Computed values

crystal & symmetry & system & method & remark & result \\
\hline
niobium monocarbide & Fm3̄m, #225 & neutral C vacancy defect & RPBE on r²SCAN geometries & not checked against measurements; the ideal crystal is unstable in this method & E_f (diamond reference) -0.15 eV \\
H_i in amorphous InGaZnO₄ & - & mean over 12 sites with 1 Ga + 1 Zn around the site, Fermi level at the conduction band minimum, against ½H2 & HSE & a learned potential made the glass; not checked against measurements & q = -1 formation energy (hydride-only data for q = -1) 1.02 eV \\
C2(ads) on Al₃Sc(111) with Al/Sc termination & - & - & rev-vdW-DF2 & this method missed its lab check; the surface itself rearranges & formation energy ΔEf with respect to gaseous CH₄ and H₂ 3.18 eV \\
single N-for-O substitution in an amorphous oxide with cation composition In:Ga:Zn = 10:1:1 & - & at an O site originally bonded to In at 2.07 Å, In at 2.10 Å, In at 2.16 Å, Fermi level at the conduction band minimum, against ½N2 and ½O2 & HSE & a learned potential made the glass; not checked against measurements, and a related check on crystals missed; a single hole may be bound too weakly; one site in one model & defect formation energy E^f[X^q] for q = 0 4.47 eV \\
an interstitial O2 molecule in amorphous In-Ga-Zn oxide (In:Ga:Zn = 1:1:2) & - & at a site beside a void where it rests at charge 0 as a triplet O2 molecule, with O bonded to no metal, and O bonded to no metal, Fermi level at the conduction band minimum, against O2 gas & HSE & a learned potential made the glass; not checked against measurements, and a related check on crystals missed; without dispersion; one site in one model & defect formation energy E^f[X^q] for q = 0 0.52 eV; defect formation energy E^f[X^q] for q = -1 -0.46 eV; defect formation energy E^f[X^q] for q = -2 -0.64 eV \\
Cu(111) with adsorbed BCl & - & - & RPBE//rev-vdW-DF2 & the same calculation in rev-vdW-DF2 missed its lab check & formation energy relative to BH₃(g), HCl(g) and H₂(g) -0.83 eV \\
SiCl2F adsorbed on Mo/Si-terminated tetragonal MoSi2(110) & - & - & RPBE//rev-vdW-DF2 & the same calculation in rev-vdW-DF2 missed its lab check & ΔEf [HF(g)/SiH₄(g)/HCl(g)/H₂(g) reference] -2.96 eV \\
an O vacancy near the interface of monoclinic HfO2(001) on amorphous SiO2 & - & 0.8 Å into the monoclinic HfO2 from interface 2, at a site bonded to 2 Hf, Fermi level at the VBM of monoclinic HfO2, against O2 molecules & r²SCAN & one site in one model; a lower electronic state wasn't relaxed; not checked against measurements & E^f (q = -2) 16.28 eV \\
Ru(cyclo[C(CHCH3)CHCHCHCH]) adsorbed on Al-terminated RuAl(100) precovered with 7.4 Al per nm² & - & 1.07 nm² cell & r²SCAN+rVV10//rev-vdW-DF2 & the same calculation in rev-vdW-DF2 missed its lab check on clean surfaces & reaction energy of formation from solid ruthenium, gaseous CH₄ and gaseous H₂ 5.98 eV; change in adsorption energy relative to the clean surface (positive = weaker binding) -1.78 eV \\
Rh(cyclo[C(CHCH3)CHCHCHCH])(cod) adsorbed on Rh(111) & - & cod: 1,5-cyclooctadiene & RPBE//rev-vdW-DF2 & the same calculation in rev-vdW-DF2 missed its lab check; some starts fell apart, so it may be short-lived & reaction energy of formation from solid rhodium, gaseous CH₄ and gaseous H₂ 17.54 eV \\
nitrogen incorporated in place of oxygen in an amorphous In-Ga-O network (In-to-Ga ratio of 1 to 5) & - & at an O site originally bonded to Ga at 1.85 Å, Ga at 1.86 Å, In at 2.18 Å, Fermi level at the conduction band minimum, against ½N2 and ½O2 & HISS & a learned potential made the glass; not checked against measurements, and a related check on crystals missed; one site in one model & defect formation energy E^f[X^q] for q = +1 5.82 eV; defect formation energy E^f[X^q] for q = -1 3.87 eV \\
Ir(111) with adsorbed C₂H₅ & - & - & RPBE//rev-vdW-DF2 & the same calculation in rev-vdW-DF2 missed its lab check & formation energy ΔEf with respect to gaseous CH₄ and H₂ 1.58 eV \\